Simulation summary

(-111) surface of HfF4, reaction Hf(OCH3)* + F* + Si(CH3)3(OCH3)(g) → Hf(OCH3)2* + SiF(CH3)3(g) at a top Hf atom (originally bonded to 6 F), cell area 1.78 nm² by RPBE//r2SCAN+rVV10 (remark: not checked against measurements; a state may be metastable) → energy of reaction for ligand uptake 0.02 eV